Ba<sub>2</sub>Pt<sub>2</sub>SnSbGe<sub>4</sub> (Amm2) was studied in LAK (remark: doubtful: it includes the strain energy of another functional's geometry), where its formation energy referenced to the I4mm phases of BaPtSnGe<sub>2</sub> and BaPtSbGe<sub>2</sub> equals 1.967 meV/atom.